trigonal Al1 Ga1 In1 P3(11-20) surface (P3m1), 5.9 Å film | HSE03 | calculated band gap: 0.99 eV
hexagonal Ag1 Cs5 S3 (P-62m) | PBEsol+D3 | calculated band gap: 0.88 eV
tetragonal O4 Sn3 Zn1 (I4mm), two-dimensional structure, 1 layer | PBE+D3(BJ) | calculated band gap: 2.60 eV
monoclinic sodium tetrachlorobismuthate (C2/m) | DFT (LDA) | calculated band gap: 2.52 eV